Simulation summary

3C-SiC (F-43m) / GFN1-xTB (tight binding) / directional harmonic mean hole mass ⟨1/m_h*⟩⁻¹: 0.724 m_0 [expt.: hole mass = 0.45 m_e (3C)]